DFT results

formula  space group  method  result
Cs$_2$CaSnO$_4$  P2$_1$/m, no. 11  r2SCAN  electronic contribution to the dielectric constant from r2SCAN 3.12
TlDyP$_2$Se$_6$  P2$_1$, no. 4  r2SCAN  high-frequency relative permittivity 7.53